First-principles data

| Compound | Case | Theory | Remark | Reaction threshold energy from thermochemistry at 0 K [eV] |
|---|---|---|---|---|
| electron-impact cracking of PH₂(NiPr₂) gas to PH₂⁺ + NiPr₂ + 2e⁻ | - | PBE0-D3(BJ)//ωB97X-D3(BJ) | not checked against measurements | 12.61 |
| gas-phase ion-pair formation e⁻ + GeCl2(NMe2) → GeCl2⁻ + NMe2⁺ (rearranged) + e⁻ | - | PBE0-D3(BJ)//ωB97X-D3(BJ) | not checked against measurements | 5.66 |
| gas-phase dissociative electron attachment e⁻ + Hf(OMe)4(OMe2) → Hf(OMe)3(OMe2) + OCH3⁻ | - | r2SCAN-D4//ωB97X-D3(BJ) | not checked against measurements | 3.51 |
| gas-phase dissociative ionization e⁻ + Co(CO)(NO)(py) → Co(NO)(py) + CO⁺ + 2 e⁻ | py: pyridine | PBE0-D3(BJ)//ωB97X-D3(BJ) | not checked against measurements; the double hybrid and the other functionals disagree | 15.35 |
| gas-phase dissociative electron attachment e⁻ + WCl5(NHtBu) → WCl4(NHtBu)⁻ + Cl | - | PBE0-D3(BJ)//ωB97X-D3(BJ) | not checked against measurements | -0.82 |
| the gas-phase dissociative electron attachment e⁻ + MgCp(SiH3) → Mg(SiH3)⁻ + Cp | - | B2GP-PLYP-D3(BJ)//ωB97X-D3(BJ) | not checked against measurements | 2.51 |
| the gas-phase ion-pair formation e⁻ + In(OH)(Me-amd)2 → In(OH)(Me-amd)⁺ + Me-amd⁻ + e⁻ | Me-amd: N,N'-dimethylacetamidinato | B2GP-PLYP-D3(BJ)//ωB97X-D3(BJ) | not checked against measurements | 7.78 |
| gas-phase ion-pair formation e⁻ + SnH(OMe)3 → Sn(OMe)3⁺ + H⁻ + e⁻ | - | CCSD(T)//ωB97X-D3(BJ) | not checked against measurements | 9.85 |